First-principles data

With r²SCAN, we obtain for Nb$_2$Mo$_3$N$_5$ (P$\bar{6}$m2) a lattice parameter along the a axis of 2.906 Å, a lattice parameter c of 14.23 Å, a density ρ of 8.673 g/cm3 and a nearest-neighbor distance averaged over all atoms of 2.192 Å. Measurements on NbS2 (2H, P63/mmc) at ambient pressure find a band gap of 0 eV (a metal, no gap). With LDA, we obtain for 1T-NbS$_2$ (P$\bar{3}$m1) (at 2 GPa) a calculated bandgap of 0.00 eV.